First-principles data

At the rev-vdW-DF2 level, the band of the O-H stretch of weakly hydrogen-bonded OH bonded to Si (the lower in wavenumber of 2 such; one mode per cell) at the reacting site after the step La-O-H* + HfCl4 → La-O-HfCl3* + HCl (earlier: LaCp3 binds at O-H and loses Cp as CpH, then H2O replaces the grafted group's Cp with OH, releasing CpH (twice)) on low-cristobalite SiO2(101) (single-silanol coverage: 4.9 nm⁻²) (slab model with a cell area of 1.6 nm²) (remark: the product may have lower forms) shows a ⟨d⟩ of the stretching bonds of 0.980 angstrom.
At the transition-state theory on rev-vdW-DF2//r²SCAN+rVV10 level, the reaction Ge-H* + GaMe3 → Ge-Me* + GaHMe2 (ligand's swap with surface hydrogen) on H-covered Ge(100)-(2×1) at 1 ML (one H per dimer atom) (1.28 nm² simulation cell) (remark: not checked against measurements) shows a log10 of the number of barrier crossings per second per free site from the gas at 1 Torr, 100 °C of -10.2, a log10 of the number of barrier crossings per second per free site from the gas at 1 Torr, 200 °C of -8.2, a log10 of the number of barrier crossings per second per free site from the gas at 1 Torr, 300 °C of -6.9, a log10 of the number of barrier crossings per second per free site from the gas at 1 Torr, 400 °C of -5.9, a log10 k_ads→TS (k in s⁻¹) at 100 °C of -2.7 and a log10 k_ads→TS (k in s⁻¹) at 200 °C of 0.4.
At the RPBE level, an O dangling bond backed by a single Hf near the interface of amorphous HfO2 deposited on monolayer MoS2 (1.4 Å into the amorphous HfO2 from interface 1, total charge 0, reaction: O-H + H′2 → O-H′ + HH′) (remark: one path at one site in one model; not checked against measurements) shows an initial state (IS) energy with the noninteracting neutral passivated defect and H2 gas molecule as the reference of 0.80 eV and a final-state energy relative to the isolated neutral passivated site and gas-phase H2 of 0.80 eV.
At the RPBE on rescaled rev-vdW-DF2 geometries level, sulfur ingress at the (0001) face of ruthenium (areal density 1.7 S nm⁻², inward hop from the lowest-energy on-surface site to the lowest-energy site between 2.15 and 4.3 Å deep) (remark: not checked against measurements; the saddle leads to a state with a displaced host atom) shows an overall classical barrier height (ZPE excluded) of 6.57 eV.
According to r²SCAN, the 14 O atoms (those within 4 Å of the defect) at an O vacancy (charge +2; the missing O was bonded to 1 In and 2 Ga; nearest metals Ga at 2.1 Å, In at 2.1 Å, Ga at 2.6 Å, Ga at 3.0 Å and In at 3.5 Å) in In-Ga-Zn oxide (amorphous, 1:4:1 metal atomic ratio) (remark: not checked against measurements; a learned potential made the glass; without the cell's charged background, about 0.2 eV higher per unit of positive charge) has a mean O 1s ΔBE (initial state, same atoms, defective minus defect-free) of 0.23 eV.
At the optB88-vdW//rev-vdW-DF2 level, the reaction MoO2Br2* + B* → MoO2Br* + BBr* on Mo(110) precovered with 23.2 B per nm² (periodic surface cell of 1.12 square nanometres) (remark: the same calculation in rev-vdW-DF2 missed its lab check on clean surfaces' barriers) shows a ΔE_a,app (covered − clean), with gas-phase reference states of 2.35 eV.
At the r²SCAN ΔSCF on r²SCAN+rVV10 geometries level, a surface Ta atom (bonded to 10 Ta, and to N and F of the adsorbate; 0.2 Å above the adsorbate-free surface's top heavy atom) beside reacted NF3 (split into N (on Ta) and 3 × F (on Ta)) on clean Ta(110) (surface coverage 0.81 nm⁻²) (remark: its lab check passed, but had no case like this; other products may be lower) shows a Ta 4f7/2 core-level binding energy relative to E_F (calibrated against one experimental peak) of 22.47 eV, a Ta 4f7/2 relative binding energy (substrate line set to zero) of 0.91 eV, an initial-state contribution to the Ta 4f7/2 core-level shift relative to the substrate peak of 0.94 eV and a Ta 4f7/2 core-level shift from the substrate line (final-state part only) of -0.03 eV.
According to r²SCAN on HSE06 geometries, the F_O-H_i complex in zircon-type hafnium silicate (charge +1, spin 1/2, about C1 symmetry, nucleus: O with 1 Si at 1.64 Å and 2 Hf at 2.14 to 2.27 Å, 2.19 Å from the atom with the most spin) (remark: this charge is never the stable one) has an atomic spin population (Voronoi partitioning) of 0.043 electrons.
According to RPBE//rev-vdW-DF2, SiH2N(CH3)2* → SiHN(CH3)2* + H* on Si/Ti-terminated Ti5Si3(0001) (remark: not checked against measurements; the program warned about an electronic state) has a ΔE_rxn (species adsorbed separately) of -0.67 eV.
At the r²SCAN+rVV10 level, the reaction In-O + H2S → In-SH + H-O of one molecule with one In-O bond in amorphous phase of InGaZnO4 (at one 2.23 Å bond picked for a low transition state, with the attacked In bonded to 6 O, and the leaving O to 1 Ga, 2 Zn and 1 In at angles of 95°, 123° and 126° to the bond, in the product) (remark: a learned potential made the glass; other bonds change too; the molecule falls apart with no barrier) shows an atoms-in-molecules (AIM) charge on the In undergoing attack of 1.86 e, a leaving O Bader charge of -1.27 e, a partial charge (Bader) on the molecule's S of -0.46 e and an AIM charge on the hydrogen atom being transferred of 0.61 e.
At the r²SCAN molecular dynamics level, one impact of a neutral 25 eV Ne atom on Si(100)-2×1 fully covered by Cl-Si-Si-Cl dimers (normal incidence at 0 K, aimed 0.1 Å off the highest Si, the path missing an Cl 1.9 Å above the top by 0.75 Å and a top-level Si by 0.10 Å) (remark: not checked against measurements; one trajectory, not a mean) shows a reflected Ne kinetic energy of 1.05 eV, an E_f/E_i of the scattered Ne of 4.2 %, an off-normal exit angle of the reflected Ne projectile of 18 ° and a lab-frame scattering angle of reflected Ne w.r.t. its incident direction of 162 °.
At the r²SCAN level, the F_O-Ti_Hf complex in monoclinic hafnium oxide [P21/c, No. 14] (O site with Hf coordination number 3 and average bond distance 2.08 Å, supercell moment 0 μB for charge +1, 1 μB for charge 0, metastable atomic arrangement for charge 0) (remark: this method missed its lab check) shows a (+/0) defect level above the top of the valence band of 2.94 eV and a (+/0) defect level below the bottom of the conduction band of 1.65 eV.
According to r²SCAN with half a core hole, an O atom (neighbours Ga at 1.83 Å (which has 4 O), Zn at 1.84 Å (4 O), Zn at 1.94 Å (5 O)) in amorphous Ga-Zn oxide (Ga:Zn = 1:2) (defect-free, quenched sample 3, 1 eV broadening, energy scale calibrated to ZnO's measured peak) (remark: such values missed their lab check; a learned potential made the glass) has an O K-edge XANES onset energy at σ = 0.25 Mb of 531.95 eV, an O K-edge XAS centroid (528–548 eV) of 539.16 eV, a photon energy of the 1st of 2 absorption maxima at the oxygen K edge of 537.2 eV and an absorption peak position E_peak at the O K edge (peak 2 of 2) of 542.0 eV.
At the HSE06-D3(BJ)//r²SCAN+rVV10 level, the etch reaction BaF2(s) + 2 C2H6(g) → Ba(C2H5)2(g) + 2 HF(g) of bulk solid BaF2 [Fm-3m] (remark: only r2SCAN+rVV10 has a lab check's verdict) shows an energy change of the overall reaction per etched atom of 9.69 eV.
According to ωB97M-V//r²SCAN+rVV10, the reaction Sn* + SiBr4(g) → [1 Si in Sn's place]* + SnBr4(g) at a top Sn atom (originally bonded to 5 O) on bare rutile SnO2(110) (1.29 nm² cell) (remark: not checked against measurements; sensitive to the slab's thickness) has a conversion energy ΔE_conv of -1.31 eV.
At the optB86b-vdW on r²SCAN geometries level, Pt on Au's site in AuAl2 [Fm-3m] (rich limits set by the pure elements or spontaneous vacancies, ignoring other compounds) (remark: not checked against measurements) shows a dissolution energy of Pt from bulk Pt (Au-rich) of -1.50 eV and a dissolution energy of Pt from bulk Pt (Al-rich) of -2.82 eV.